According to transition-state theory on optB88-vdW//r2SCAN+rVV10 (no better than guessing on published processes), the initial uptake of tricarbonyl(trimethylenemethane)ruthenium after the inhibitor 3-hexyne (100 Pa; a full layer wherever it stays) on bare Ru(0001) versus β-Si3N4(0001) with 6.0 OH and 6.0 NH per nm² (precursor at 10 Pa) (remark: r2SCAN+rVV10 missed its lab check on sticking probabilities; first steps on ideal surfaces, not a film's selectivity; the slab has a lower form; this approach missed its lab check on selectivity; uptake on Ru(0001) is rough; uptake on hydroxylated Si3N4 may be too low) has a log₁₀ of the uptake selectivity ratio, Ru(0001) over hydroxylated Si3N4, at 150 °C of -9.2.